DFT results

With SevenNet-0 (machine-learned potential), we obtain for Mg3Rh4V [R-3m, no. 166] an elastic constant C44 of 38.81 GPa, a Poisson's ratio (Hill average) of 0.369, a longitudinal speed of sound in a polycrystal of 5.516 km/s, a transverse speed of sound in a polycrystal of 2.514 km/s and an elastic Debye temperature of 343.5 K.